| Crystal | Functional | Remark | Result |
|---|---|---|---|
| CoTaNb metallic glass (atomic ratio Co:Ta:Nb = 67:20:13) | r²SCAN | a learned potential made the glass | mass density (ρ) 11.172 g/cc; average atomic coordination 12.395; mean bond length ⟨d⟩ 2.653 Å; formation energy E_f 0.041 eV atom⁻¹ |
| a-Ti–Nb–O (26.9 at.% Ti, 5.5 at.% Nb and 67.6 at.% O) | r²SCAN+rVV10 | a learned potential made the glass | mass density (ρ) 4.114 g/cc; modulus of elasticity 121.229 GPa; average cation coordination number 5.699; mean bond length ⟨d⟩ 1.947 Å; formation energy E_f -3.205 eV atom⁻¹ |
| a-Si–Ca–Al–O–N (29.7 at.% Si, 9.5 at.% Ca, 3.9 at.% Al, 21.7 at.% O and 35.3 at.% N) | r²SCAN+rVV10 | a learned potential made the glass | mass density (ρ) 2.914 g/cc; modulus of elasticity 143.147 GPa; average cation coordination number 4.487; mean bond length ⟨d⟩ 1.961 Å; formation energy E_f -1.884 eV atom⁻¹ |
| a-Si–Al–O–N (31.9 at.% Si, 7.5 at.% Al, 31.5 at.% O and 29.1 at.% N) | r²SCAN+rVV10 | a learned potential made the glass | mass density (ρ) 2.87 g/cc |
| a-Si–Al–Li–Y–O (22.1 at.% Si, 7.5 at.% Al, 4.5 at.% Li, 3.4 at.% Y and 62.6 at.% O) | r²SCAN+rVV10 | a learned potential made the glass | mass density (ρ) 2.690 g/cc; modulus of elasticity 79.982 GPa; average cation coordination number 4.254; mean bond length ⟨d⟩ 1.798 Å; formation energy E_f -3.052 eV atom⁻¹ |
| amorphous La36Ti35Al29 oxide | r²SCAN+rVV10 | a learned potential made the glass | mass density (ρ) 4.751 g/cc; modulus of elasticity 103.300 GPa; average cation coordination number 5.820; mean bond length ⟨d⟩ 2.171 Å; formation energy E_f -3.495 eV atom⁻¹ |
| a-Si–K–P–Na–O (19.6 at.% Si, 11.8 at.% K, 5.9 at.% P, 2 at.% Na and 60.8 at.% O) | r²SCAN+rVV10 | a learned potential made the glass | mass density (ρ) 2.29 g/cc |
| FeNiSiB metallic glass (atomic ratio Fe:Ni:Si:B = 53:25:11:11) | r²SCAN | a learned potential made the glass | mass density (ρ) 7.364 g/cc; average atomic coordination 12.13; mean bond length ⟨d⟩ 2.489 Å; formation energy E_f -0.065 eV atom⁻¹ |
| a-SbTeS (atomic ratio Sb:Te:S = 21:59:20) | r²SCAN+rVV10 | a learned potential made the glass | mass density (ρ) 5.326 g/cc; modulus of elasticity 19.282 GPa; average atomic coordination 2.403; mean bond length ⟨d⟩ 2.739 Å; formation energy E_f -0.006 eV atom⁻¹ |
| a-In–Sn–Al–O (15.3 at.% In, 13.4 at.% Sn, 8.6 at.% Al and 62.7 at.% O) | r²SCAN+rVV10 | a learned potential made the glass | mass density (ρ) 6.05 g/cc |
| amorphous In64W20Zn16 oxide | r²SCAN+rVV10 | a learned potential made the glass | mass density (ρ) 6.838 g/cc; modulus of elasticity 91.961 GPa; average cation coordination number 5.462; mean bond length ⟨d⟩ 2.088 Å; formation energy E_f -1.898 eV atom⁻¹ |
| a-GeSbTe (atomic ratio Ge:Sb:Te = 8:9:83) | r²SCAN+rVV10 | a learned potential made the glass | mass density (ρ) 5.67 g/cc |